{"compound": "AlGa5N3P3", "space_group": "Cm", "method": "r2SCAN+D3(BJ)", "formation enthalpy [eV/atom]": -0.4}
{"compound": "ScHfAuZn", "space_group": "P4mm", "method": "PBEsol", "cell volume per atom [Å^3/atom]": 18}
{"compound": "sodium azide (NaN3)", "space_group": "R-3m", "method": "PBEsol", "cell volume per atom [Å^3/atom]": 15}
{"compound": "IrAgCu2", "space_group": "Pmm2", "method": "PBEsol", "bulk modulus K [GPa]": 193}
{"compound": "SnSi3CGe3", "space_group": "Pmm2", "method": "GFN1-xTB (tight binding)", "lowest optical phonon frequency at Γ (imaginary shown as negative) [cm^-1]": 47.52}
{"compound": "LiMgGaO3", "space_group": "Imm2", "method": "PBEsol", "ε(0)": 15}
{"compound": "Cr3Si", "space_group": "Fm-3m", "system": "on the lattice of Co3Si", "method": "r2SCAN", "remark": "doubtful", "mean nearest-neighbour distance [Å]": 2.399, "Cr-site bond length averaged over the 8 nearest neighbours [Å]": 2.399}
{"compound": "tetradymite-type Bi2Te2Se", "space_group": "R-3m", "system": "+3% uniaxial strain along [1-100]", "method": "r2SCAN+D3(BJ)", "cell volume per atom [Å^3/atom]": 33}
{"compound": "Ta3Mo5", "space_group": "Fmmm", "method": "r2SCAN+SOC", "density of states within about 0.2 eV of the Fermi energy [states/eV per atom]": 0.492}
{"compound": "YRhPtAu", "space_group": "Pmmm", "method": "r2SCAN+SOC", "density of states within about 0.2 eV of the Fermi energy [states/eV per atom]": 0.687, "avg. Fermi velocity v_F [10⁵ m/s]": 3.662}
{"compound": "Zr3Ag2AuAl3", "space_group": "P-62m", "system": "in the Zr3Rh2AuAl3 lattice", "method": "HSE06", "calculated E_gap [eV]": 0.0}
{"compound": "Ti5W", "space_group": "P-1", "method": "HSE06", "density of states within about 0.2 eV of the Fermi energy [states/eV per atom]": 0.750}
{"compound": "PtCu", "space_group": "Pm-3m", "method": "HISS", "cell volume per atom [Å^3/atom]": 13}
{"compound": "CsCdP", "space_group": "P-6m2", "method": "r2SCAN", "unit-cell edge length a [Å]": 4.430, "c-axis lattice parameter [Å]": 5.784, "calculated density [g/cm^3]": 4.667, "mean nearest-neighbour distance [Å]": 2.992}
{"compound": "dimanganese phosphide (Mn2P)", "space_group": "P4/nmm", "method": "PBEsol", "remark": "not the ground state", "density of states within about 0.2 eV of the Fermi energy [states/eV per atom]": 0.952, "DOS spin polarization near E_F [%]": 18.08, "polycrystalline shear modulus in the Voigt-Reuss-Hill approximation [GPa]": 85.00, "Young's modulus E in the Hill approximation [GPa]": 220.1, "stiffness matrix element C11 [GPa]": 245.4, "stiffness matrix element C12 [GPa]": 187.5}
{"compound": "B20 manganese silicide", "space_group": "P2_13", "system": "+2.25% (001) biaxial strain", "method": "PBEsol", "calculated E_gap [eV]": 0.0, "experiment": "unstrained MnSi (P213): band gap 0 eV (a metal, no gap)"}
{"compound": "sulfuric anhydride (SO3)", "space_group": "P2_1/c", "system": "+2.25% (001) biaxial strain", "method": "r2SCAN+rVV10", "calculated E_gap [eV]": 6.0}
{"compound": "TiMo3S5Te3", "space_group": "P3m1", "method": "LDA", "density of states within about 0.4 eV of the Fermi energy [states/eV per atom]": 0.312}
{"compound": "Co2PtNi", "space_group": "I4/mmm", "system": "-3% biaxial strain in the (100) plane", "method": "PBEsol", "lowest optical phonon frequency at Γ (imaginary shown as negative) [cm^-1]": 162.9}
{"compound": "Mg3Zn3S2Te4", "space_group": "Cm", "method": "r2SCAN", "ε(0)": 9}
{"compound": "MnAu2", "space_group": "I4/mmm", "method": "MACE-MPA-0 (machine-learned potential)", "formation enthalpy [eV/atom]": -0.1}
{"compound": "Na3TaSe4", "space_group": "I-42m", "system": "under 3 GPa pressure", "method": "r2SCAN", "cell volume per atom [Å^3/atom]": 29}
{"compound": "Rb2ZnGeSe4", "space_group": "I-42m", "system": "biaxially strained by -3% in the (100) plane, cell otherwise fixed", "method": "DD-RSH-CAM", "calculated E_gap [eV]": 3.3}
{"compound": "thallous iodide (TlI)", "space_group": "Fm-3m", "system": "in the TlAt lattice", "method": "PBEsol", "ε(0)": 20, "experiment": "unstrained TlI (orthorhombic, Cmcm): static permittivity 20.7 (293 K, at 10 kHz)"}